DFT results

monoclinic Ca4BaTe5 (C2/m); GGA-PBEsol (remark: doubtful); mean electron mass: 0.35 electron masses
orthorhombic Cu2LiCsBr4 (I222); HISS+SOC; mean electron mass: 0.48 electron masses
monoclinic PtNi2F8 (C2/m); r²SCAN (remark: not the ground state; doubtful); mean electron mass: 1.94 electron masses
monoclinic HgCd3Ge2Te8 (C2); r²SCAN+rVV10; mean electron mass: 0.16 electron masses
monoclinic Al3BNP3 (Cm); r²SCAN; mean electron mass: 0.23 electron masses
orthorhombic Lu2CaO4 (Cmcm); GGA-PBEsol; mean electron mass: 0.71 electron masses
tetragonal Zn2BeMgO4 (I-42m); BEEF-vdW; mean electron mass: 0.32 electron masses
trigonal Nb3TeCl7 (P-3m1); r²SCAN+D3(BJ); mean electron mass: 4.62 electron masses
trigonal MgCaS2O8 (P-3m1); GGA-PBEsol; mean electron mass: 0.65 electron masses
triclinic Ga3AlTe10 (P1); LDA; mean electron mass: 0.47 electron masses
rhombohedral Nb2Sr2BaO8 (R3m); r²SCAN; mean electron mass: 0.45 electron masses
hexagonal MoTe2 (molybdenum ditelluride) (P-6m2), ultrathin sheet, 4 layers; r²SCAN+rVV10 (remark: doubtful); mean electron mass: 0.53 electron masses
tetragonal Sn2PbSrO6 (I-42m); optB88-vdW; mean electron mass: 0.45 electron masses
rhombohedral Lu4Na4SeS7 (R3m); GGA-PBEsol; mean electron mass: 0.48 electron masses
HfP2O6F2 (P-3m1); r²SCAN+D3(BJ); mean electron mass: 0.95 electron masses
Sr2Pb4TeSe5 (C2); HSE06 (remark: doubtful); mean electron mass: 0.22 electron masses